Calculated properties

formula & space group & case & theory & remark & result \\
\hline
wurtzite AlN & P6$_3$mc, hexagonal & $\mathrm{P_{Al}}$, net spin 1 μB at charge -3 and 0 μB at charge -4 & HSE06 & one charge is never the lowest (negative U); an unsure charge correction & charge-state transition level (3−/4−) referenced to the VBM 5.46 eV; charge-state transition level (3−/4−) under the CBM 0.13 eV \\
beta-Ga$_2$O$_3$ & - & $\mathrm{Hf_{Ga}}$–$\mathrm{Vac_{O}}$ pair, on the Ga site with 6 O neighbours at a mean 2.00 Å and the O site with 4 Ga neighbours at a mean 2.01 Å, net spin 1 μB at charge +2 and 0 μB at charge +1, in a metastable form at charge +2 and +1 & HSE06 & one charge is never the lowest (negative U); the pair isn't bound at some charges & charge-state transition level (2+/1+) referenced to the VBM 2.28 eV; charge-state transition level (2+/1+) under the CBM 1.93 eV \\
monoclinic ZrO$_2$ & - & $\mathrm{Sb_{Zr}}$, net spin 0 μB at charge +1 and 1 μB at charge 0 & HISS & one charge is never the lowest (negative U); this method missed its lab check & charge-state transition level (1+/0) referenced to the VBM 4.30 eV; charge-state transition level (1+/0) under the CBM 1.84 eV \\
P on N's site in free-standing monolayer ZrNCl (β) & - & - & r²SCAN+rVV10 + spin-orbit coupling & such values missed their lab check & charge-state transition level (2+/0) referenced to the VBM 0.86 eV; charge-state transition level (2+/0) under the CBM 1.33 eV; defect level ε(+2/0) with respect to the vacuum level -6.08 eV \\
Zn2SnO4 & P4122 & interstitial Mo & HSE06 & a lower state may be missing; less sure for a partly filled d or f shell; an unsure finite-size correction; a charge may not be stable; the host's gap may be too narrow; this method missed its lab check & charge-state transition level (6+/5+) referenced to the VBM 0.81 eV; charge-state transition level (6+/5+) under the CBM 2.50 eV \\
4H-SiC & - & $\mathrm{Mg_{Si}}$–$\mathrm{Si_{C}}$ pair, on the quasi-cubic site of C and the quasi-cubic site of Si, net spin 1 μB at charge +3 and 2 μB at charge +2 & HISS & it has rearranged away from the named sites; one charge is never the lowest (negative U); this method missed its lab check & charge-state transition level (3+/2+) referenced to the VBM 1.48 eV; charge-state transition level (3+/2+) under the CBM 2.20 eV \\
Fe_Mo-V_Se defect pair in a free-standing 2H-MoSe$_2$ monolayer & - & - & r²SCAN+rVV10 & such values missed their lab check & charge-state transition level (1−/2−) referenced to the VBM 2.03 eV; charge-state transition level (1−/2−) under the CBM -0.46 eV; defect level ε(-1/-2) with respect to the vacuum level -3.55 eV \\
cubic La2O3 & Ia-3 & B on O's site & r²SCAN with HSE06 band edges & r2SCAN misplaces the host's 4f levels; the host's gap may be too narrow & charge-state transition level (2+/0) referenced to the VBM 3.94 eV; charge-state transition level (2+/0) under the CBM 0.98 eV; charge-state transition level (0/1−) referenced to the VBM 4.16 eV; charge-state transition level (0/1−) under the CBM 0.76 eV \\
wurtzite CdSe & P6$_3$mc, hexagonal & $\mathrm{Li_{i}}$ & DD-RSH-CAM + a hydrogenic model with r²SCAN's band mass & a lower state may be missing; spin-orbit coupling matters here, and is left out; this method missed its lab check & charge-state transition level (1+/0) referenced to the VBM 2.09 eV; charge-state transition level (1+/0) under the CBM 0.02 eV \\
Si-I & - & $\mathrm{Se_{Si}}$–$\mathrm{O_{i}}$ pair, in its lowest form at each charge & DD-r²SCAN & - & charge-state transition level (2+/1+) referenced to the VBM 0.49 eV; pressure dependence of the (+2/+1) level above E$_V$, d(E$_T$ − E$_V$)/dP -2 meV/GPa; pressure coefficient of the depth of the (+2/+1) charge transition level below the conduction band edge -15 meV/GPa \\
CdMg$_3$Te$_4$ & P$\bar{4}$3m, cubic & $\mathrm{Mo_{Mg}}$, an ordered alloy & HSE06 & spin-orbit coupling matters here, and is left out; less sure for a partly filled d or f shell; the host's gap may be too narrow & charge-state transition level (2+/1+) referenced to the VBM 0.54 eV; charge-state transition level (2+/1+) under the CBM 2.22 eV; charge-state transition level (1+/0) referenced to the VBM 1.22 eV; charge-state transition level (1+/0) under the CBM 1.53 eV; charge-state transition level (0/1−) referenced to the VBM 2.14 eV; charge-state transition level (0/1−) under the CBM 0.61 eV \\
W_Hf–V_S complex in free-standing monolayer 1T-HfS$_2$ & - & - & HSE06 & an unsure charge correction; a charge is only barely stable; such values missed their lab check & charge-state transition level (1−/2−) referenced to the VBM 2.70 eV; charge-state transition level (1−/2−) under the CBM -0.52 eV; defect level ε(-1/-2) with respect to the vacuum level -4.36 eV \\